Calculated properties

We ran revPBE on Co₄NiRu₃ (Amm2) (remark: doubtful: it includes the strain energy of another functional's geometry) and found that its heat of formation is 0.15 eV per atom.

When Fe4Ir2PtNi (C2/m) is calculated with MACE-MPA-0 (machine-learned potential) (remark: without LO-TO splitting), the ω_max(Γ) is 233 cm-1.

When Cd₂IP (P3m1) is calculated with PBEsol, the stiffness matrix element C44 is 2.18 GPa and the Voigt-Reuss-Hill Poisson ratio ν_VRH is 0.373.

We ran HSE06@PBE on ordered Ge₁.₅Si₁.₅N₄ (Pm) (+1.6% biaxial strain in the (010) plane, other dimensions held) and found that its computed direct gap E_g,dir is 4.482 eV.